Simulation summary

ωB97X-D3(BJ) gives the pre-reactive complex for the silylation reaction YCl<sub>3</sub> + SiH<sub>4</sub> → Y(SiH<sub>3</sub>)Cl<sub>2</sub> + HCl in the gas phase (spin singlet) a distance between the Y and Cl atoms whose bond is broken in the reaction of 2.44 Å, an yttrium-chlorine bond order from Mayer analysis for the bond that the reaction breaks of 1.01, a distance between the H and Si atoms whose bond is broken in the reaction of 1.50 Å, a hydrogen-silicon bond order from Mayer analysis for the bond that the reaction breaks of 0.84, an Y–Si distance (bond formed in the reaction) of 3.08 Å and a Mayer bond order of the Y–Si bond formed in the reaction of 0.22.
ωB97X-D3(BJ) predicts that gaseous YCl2(SMe)⁻ (doublet, anion of: dichloro(methanethiolato)yttrium) has an Y–Cl interatomic distance (central atom to ligand) of 2.508 Å, a d(Y–S) of 2.570 Å, an angle subtended at Y by two Cl atoms of 115 degrees, a min ∠Cl-Y-S of 110 degrees and a largest Cl–Y–S bond angle of 114 degrees.
PBE0-D3(BJ) predicts that gaseous YCl2(NCO) has an Y-Cl internuclear separation (center-ligand) of 2.438 Å, an Y-N internuclear separation (center-ligand) of 2.123 Å, an IAO charge on the central Y of 1.39 e and a Bader charge of the central Y atom of 2.20 e.